Computed values

Within r2SCAN+rVV10, zircon-type TaBO$_{4}$(100) on a rhombohedral Ca$_{2}$Pt$_{3}$O$_{8}$(0001) substrate is found to have a work of separation per unit area of 0.735 J m⁻², a shortest interatomic distance across the interface of 2.40 angstrom and an interfacial dipole shift of -0.308 eV.
Within r2SCAN+rVV10, hexagonal MoTe$_{2}$(0001) on a trigonal CaZn$_{2}$P$_{2}$(0001) substrate is found to have a work of separation per unit area of 0.382 J m⁻², a shortest interatomic distance across the interface of 3.23 angstrom and an interfacial dipole shift of -0.353 eV.
Within r2SCAN+rVV10, orthorhombic Sb$_{2}$Se$_{3}$(101) on a trigonal BaMg$_{2}$Sb$_{2}$(0001) substrate, fit 2 is found to have a work of separation per unit area of 0.443 J m⁻², a shortest interatomic distance across the interface of 2.64 angstrom and an interfacial dipole shift of 0.663 eV.
hcp Er(0001) on a cubic PbSe(100) substrate was studied in r2SCAN+rVV10 (remark: this method failed a lab check: work of separation), where its work of separation per unit area equals 2.21 J m⁻².
Within r2SCAN+rVV10, β′-TaRu(101) on a cubic TiN(100) substrate is found to have a work of separation per unit area of 3.32 J m⁻², a shortest interatomic distance across the interface of 2.16 angstrom and a CPD of 1.91 eV.
Within r2SCAN+rVV10, body-centered tetragonal In(001) on a rutile IrO$_{2}$(100) substrate, fit 3 is found to have a work of separation per unit area of 2.37 J m⁻², a shortest interatomic distance across the interface of 2.04 angstrom and a CPD of -2.07 eV.
Within r2SCAN+rVV10, orthorhombic W$_{2}$C(010) on a fcc Cu(111) substrate, fit 3 is found to have a work of separation per unit area of 4.06 J m⁻², a shortest interatomic distance across the interface of 2.09 angstrom and a CPD of -0.208 eV.
Within r2SCAN+rVV10, β-BaO$_{2}$H$_{2}$(001) on a cubic Xe(111) substrate is found to have a work of separation per unit area of 0.175 J m⁻², a shortest interatomic distance across the interface of 3.43 angstrom and an interfacial dipole shift of 0.0192 eV.
orthorhombic ScGe(111) on a half-Heusler HoNiSb(110) substrate was studied in r2SCAN+rVV10 (remark: this method failed a lab check: work of separation), where its work of separation per unit area equals 1.93 J m⁻².
Within r2SCAN+rVV10, bcc Nb(100) on an anti-PbCl2-type Cs$_{2}$S(001) substrate, fit 4 (remark: this method failed a lab check: work of separation) is found to have a work of separation per unit area of 0.930 J m⁻².
Within r2SCAN+rVV10, P4/mmm FePt(101) on P42/mnm MgF2(101) (remark: this method failed a lab check: work of separation) is found to have a work of separation per unit area of 1.17 J m⁻².
cubic TiN(100) on a tetragonal Ta$_{4}$N$_{5}$(001) substrate was studied in r2SCAN+rVV10, where its work of separation per unit area equals 3.77 J m⁻², its shortest interatomic distance across the interface equals 2.11 angstrom and its CPD equals 0.110 eV.
Pnma Ru2Si(001) on R-3m YOF(0001) was studied in r2SCAN+rVV10 (remark: this method failed a lab check: work of separation), where its work of separation per unit area equals 0.470 J m⁻².
Within r2SCAN+rVV10, TiSi$_{2}$(010) [Cmcm] on a cubic HfC(100) substrate is found to have a work of separation per unit area of 2.54 J m⁻², a shortest interatomic distance across the interface of 1.89 angstrom and a CPD of -0.291 eV.
fcc Au(111) on a tetragonal Y$_{2}$BiO$_{2}$(103) substrate was studied in r2SCAN+rVV10, where its work of separation per unit area equals 1.45 J m⁻², its shortest interatomic distance across the interface equals 2.53 angstrom and its CPD equals 1.51 eV.
Within r2SCAN+rVV10, Cmcm SrSn(010) on C2/c SrGeO3(100), fit 3 (remark: this method failed a lab check: work of separation) is found to have a work of separation per unit area of 0.652 J m⁻².
α-MoGe$_{2}$(001) on a tetragonal InGaSb$_{2}$(100) [zincblende (110)] substrate was studied in r2SCAN+rVV10 (remark: this method failed a lab check: work of separation), where its work of separation per unit area equals 2.02 J m⁻².
Within r2SCAN+rVV10, cubic HfW$_{2}$(100) on an orthorhombic TiSi(110) substrate is found to have a work of separation per unit area of 4.17 J m⁻², a shortest interatomic distance across the interface of 2.44 angstrom and a CPD of -0.215 eV.
cubic Xe(100) on a cubic SrS(100) substrate was studied in r2SCAN+rVV10, where its work of separation per unit area equals 0.186 J m⁻², its shortest interatomic distance across the interface equals 3.67 angstrom and its interfacial dipole shift equals -0.328 eV.
Within r2SCAN+rVV10, Au(111) on CdF2(111) (fluorite structure) (remark: this method failed a lab check: a work of adhesion's change between two substrates) is found to have an interface separation energy of 0.620 J m⁻², a work of adhesion (capped at twice the metal surface energy) of 0.624 J m⁻² and a Young's contact angle of 119 deg.
Within r2SCAN+rVV10, α-Al(110) on a CsCl-type NdCd(110) substrate is found to have a work of separation per unit area of 1.94 J m⁻², a shortest interatomic distance across the interface of 2.75 angstrom and a CPD of 0.737 eV.
Within r2SCAN+rVV10, brownmillerite Ba$_{2}$In$_{2}$O$_{5}$(100) on a PbFCl-type CaHBr(001) substrate is found to have a work of separation per unit area of 0.479 J m⁻², a shortest interatomic distance across the interface of 2.30 angstrom and an interfacial dipole shift of -0.756 eV.
Within r2SCAN+rVV10, hexagonal Ti$_{2}$AlC(0001) on a cubic NbN(100) substrate is found to have a work of separation per unit area of 3.60 J m⁻², a shortest interatomic distance across the interface of 2.12 angstrom and a CPD of 1.57 eV.
Within r2SCAN+rVV10, CsCl-type PrHg(110) on a cubic SrTiO$_{3}$(110) substrate (remark: this method failed a lab check: work of separation) is found to have a work of separation per unit area of 2.15 J m⁻².